Calculated properties

We ran HSE06-D3(BJ)//r2SCAN+rVV10 on the reaction O-SiCl3* + H2 → O-SiHCl2* + HCl (co-reactant's ligand exchange; following O-H* + SiCl4 → O-SiCl3* + HCl; the grafted Si is bonded to one O of the surface) on SiO₂(101) (α-cristobalite, 4.9 single silanols/nm²) (computational cell spanning 1.63 nm^2) (remark: r2SCAN+rVV10 missed its lab check on barriers) and found that its activation barrier (from the adsorbed state) is 2.21 eV, its transition-state energy (relative to the separated reactants) is 2.12 eV, its reverse barrier (from the adsorbed products) is 1.54 eV and its overall barrier (largest rise from any state to a later one, desorption included) is 2.21 eV. When the etch step (*Si)2(*SiBr)SiBr + Cl(g) → (*Si)2SiBrCl + *SiBr• (Cl• breaking the Si-Si dimer bond) on Si(100)-(2×1), with one Br on each dimer atom (1.18 nm² cell) is calculated with HSE06-D3(BJ)//r2SCAN+rVV10 with a ωB97M-V cluster correction (remark: r2SCAN+rVV10 missed its lab check on barriers; a barrierless path may exist; semilocal DFT tends to lower or remove radicals' barriers), the activation barrier (from the adsorbed state) is 0.48 eV and the reverse barrier is 1.29 eV.